Simulation summary

Compound	Symmetry	Case	Method	Result
ordered CsCuTe0.75Se0.25	Cm	-4.5% uniaxial strain along [100]	DD-r²SCANH	calculated direct gap Eg,dir 3.334 eV
ordered Si0.25Ge0.75	R3m	-1.5% biaxial strain in the (0001) plane	r²SCAN50	calculated direct gap Eg,dir 3.663 eV; ΔE vs. the undeformed cell 7.159 meV/atom; half-trace of the in-plane stress tensor (compression negative) -3.655 GPa
PdAl2F6 (palladium aluminum fluoride)	Fm-3m	-	hybrid DFT (HSE06)	calculated direct gap Eg,dir 1.417 eV
Al3AsSb2	Imm2	at 1.5 GPa	PBE0	calculated direct gap Eg,dir 2.445 eV
ordered Ba0.25Ca0.75Se	P4/mmm	at 8 GPa	DFT (PBEsol)	calculated direct gap Eg,dir 1.365 eV
ordered In0.2Ga0.2Al0.6As	R3m	-	DFT-LDA	calculated direct gap Eg,dir 0.484 eV
ZnWO4 (zinc tungsten oxide)	I4_1/a	-	hybrid DFT (HSE06)	calculated direct gap Eg,dir 3.721 eV
Al2ZnGeO6	R3	-	hybrid DFT (HSE06)	calculated direct gap Eg,dir 5.660 eV